First-principles data

An ordered monolayer of the thiol C10H5F17S (R-SH → RS* + ½ H2, R = 1H,1H,2H,2H-perfluorodecyl) on unpassivated tetragonal W2N(001) slab with the β-Mo2N structure (2.18 molecules per nm², 2 per cell) was studied in rev-vdW-DF2 (remark: this kind of calculation missed its lab check; such tilts were far too large), where its tail tilt ⟨θ⟩ from the surface normal equals 55.5 °.
Within HSE06 ΔSCF on r2SCAN geometries, an In atom (with a share of the trapped electrons; neighbours O at 2.08, 2.17 and 2.26 Å; nearest metal Ga at 2.64 Å; 1.57 Å from the defect) at an O vacancy with one H 2.2 Å away (charge -1; as H on metal; the missing O was bonded to 1 In, 1 Ga and 1 Zn; the metals nearest to the vacant site are In at 1.6 Å, Ga at 1.7 Å, Zn at 2.5 Å, Zn at 2.7 Å and Ga at 3.7 Å) in amorphous InGaZnO4 (remark: not checked against measurements; a learned potential made the glass; metals trap two of the electrons, and in HSE06 such forms are almost never as stable as charge +1; without the cell's charged background, about 0.2 eV higher per unit of positive charge) is found to have a ΔBE(In 3d) relative to the In mean in the defect-free film of -0.09 eV.
A Cl atom (bonded to Ta) of intact adsorbed TaCl5 on pristine GaN (10-10) facet (coverage 1.01 per nm²) was studied in r2SCAN+rVV10 (remark: partly dissociated, with a bond stretched by over 18%), where its r(Cl-Ta) equals 2.34 Å and its height along the surface normal, measured from the adsorbate-free slab's topmost heavy atom equals 3.9 Å.
Within rev-vdW-DF2 with HSE06 band edges, substitutional gold on the gallium site in ordered Ga0.75Al0.25P (P-43m, no. 215) (an ordered alloy, with the pure elements as reservoirs) (remark: not checked against measurements) is found to have a formation energy for EF in the middle of the band gap of 2.07 eV and a thermodynamically stable charge state at EF = E_VBM + Eg/2 of -1 e.
An H atom (neighbours Ga at 1.70 Å (which has 3 O), Zn at 1.74 Å (2 O); nearest O at 2.56 and 2.90 Å) at an O vacancy holding one H (charge 0; as H on metal; the missing O was bonded to 2 Ga and 1 Zn; nearest metals Zn at 1.6 Å, Ga at 1.9 Å, Ga at 2.1 Å, Zn at 3.1 Å and Zn at 3.5 Å) in a-GaZnO (Ga:Zn = 1:2) was studied in r²SCAN (remark: a learned potential made the glass; this form is never the stable one in HSE06), where its local s spin magnetization inside the PAW sphere equals 0.027 electrons.
Within rev-vdW-DF2, Al(C2H5)3Cl adsorbed on Al-terminated D023-ZrAl3(110) is found to have a net charge of the adsorbed species by Bader analysis of -0.91 e, an adsorption-induced work function change at a coverage of one adsorbate per 1.47 nm² of 0.20 eV and a highest harmonic vibrational frequency of the adsorbate of 3003 cm^-1.
the second transition state in the aqueous oxidation of the Si-Si bond of SiF3-Si(SiH3)2GeH3 (a cluster model of SiGe) by H2O2 (3 further explicit waters, etchant at 1 mol/L, multistep oxidation; at this point: Si-O forms, Si-Si breaks, O-O breaks and H transfer) was studied in ωB97M-V/SMD//B3LYP-D4, where its Si–Si(leaving group) Wiberg bond index equals 0.63, its IAO atomic charge at the Si centre equals 1.78 e and its IAO-derived partial atomic charge on the Si being displaced equals -0.18 e.
An unsupported nanowire of diameter 0.64 nm with its axis along [110], made of ScAl (Pm-3m, no. 221) (8 atoms per repeat, as Al4Sc4, 300 K, current along the wire) was studied in PBEsol on rescaled r2SCAN geometries (remark: not checked against measurements), where its Sharvin conductance equals 4.46 G₀, its Sharvin conductance per unit area equals 1.09 ×10¹⁵ S/m², its (G_bal/A)/(G_bal/A)_bulk equals 2.86, its σ/σ_bulk (same constant τ) equals 2.38 and its ratio of majority-spin to total ballistic conductance equals 44 %.